Simulation summary

compound, space group, method, result
Ru1 Si3 V12, No. 47, DFT-r2SCAN, 3d-projected electron count per V site in the occupied bands 4.0; occupied V 3d band center relative to the Fermi level -1.67 eV; 4d-projected electron count per Ru site in the occupied bands 7.3; occupied Ru 4d band center relative to the Fermi level -3.25 eV; 3p-projected electron count per Si site in the occupied bands 3.2; occupied Si 3p band center relative to the Fermi level -3.66 eV
Ba1 Bi3 Rh1, No. 107, r²SCAN+rVV10, B_0 62 GPa
BaCmF5, No. 15, DFT-r2SCAN, 2p-projected electron count per F site in the occupied bands 5.6; F 2p-band center vs. VBM (occupied states) -3.32 eV
Mg1 N2 Th1, No. 62, r²SCAN + spin-orbit coupling, spin-splitting energy ΔE (VB) 0.00 meV; spin-splitting parameter α of the valence band 0.00 eV Å; conduction-band spin splitting Δ_c 0.00 meV; SOC-induced spin-splitting parameter α (conduction band) 0.00 eV Å
Cu4 Fe1 Se4, No. 121, DFT-r2SCAN, Cu–Se nearest-neighbor distance 2.39 Å; Fe–Se nearest-neighbor distance 2.43 Å
C23H22O5, P1, r²SCAN+rVV10, H–O nearest-neighbor distance 0.98 Å; C–H nearest-neighbor distance 1.08 Å; C–O nearest-neighbor distance 1.22 Å; distance between nearest carbon atoms 1.34 Å
As1 Te2 Zr2, No. 166, r²SCAN+rVV10, ε_1 at 633 nm 7.8; Im(ε) at 633 nm 13
La1 P1 Pt3, No. 99, DFT-r2SCAN, "absorption cross section per particle volume (C_abs/V) for a small sphere immersed in water, 400 to 700 nm 17 μm²/μm³; absorption cross section per particle volume (C_abs/V) for a small sphere immersed in water, 700 to 1350 nm 5.0 μm²/μm³"